Compound & Symmetry & Case & Functional & Theoretical smallest direct gap [eV] \\
\hline
Ba$_3$Ti$_2$PbO$_9$ & Amm2, orthorhombic & at 8 GPa & DFT (PBEsol) & 2.005 \\
TiPt$_2$Se$_3$S$_3$ & - & freestanding sheet, on the lattice of SnPt2Se3S3 & HSEsol & 0.373 \\